When a CrB-type YGe(110) slab (slab thickness = 3.9 Å) is calculated with HSE12s+SOC, the theoretical band gap Eg is 0.0 eV. In experiments on bulk YGe (Cmcm), the band gap is 0 eV (metallic, no gap).